First-principles data

MoAs2 (C2/m), +1.6% biaxial strain in the (001) plane
functional: HISS
calculated VBM–CBM gap: 0.00 eV
observed: unstrained MoAs2 (C2/m): band gap 0 eV (a metal, no gap)

cubic Al$_{2}$NiMo (Fm$\bar{3}$m), biaxially strained by +2% in the (001) plane
functional: HSE06
calculated VBM–CBM gap: 0.00 eV

tetragonal Pt$_{2}$FeMg (P4/mmm), biaxially strained by +1% in the (001) plane
functional: EAM (force field)
remark: doubtful: it relaxed to a cell whose proportions differ from the given one's by over 8%; without LO-TO splitting
maximum zone-center phonon frequency (no LO-TO splitting): 259 1/cm

trigonal HgSnS$_{2}$ (P3m1), uniaxial strain ∥ [11$\bar{2}$0]: +1.5%
functional: PBEsol
remark: doubtful: it relaxed to a cell whose proportions differ from the given one's by over 8%; without LO-TO splitting
maximum zone-center phonon frequency (no LO-TO splitting): 339 1/cm